r2SCAN predicts that V3Mn3O8 in #12 has a ΔHf of -2.38 eV per atom. r2SCAN gives Pb3AgMg4 in #123 a ΔHf of -0.09 eV per atom.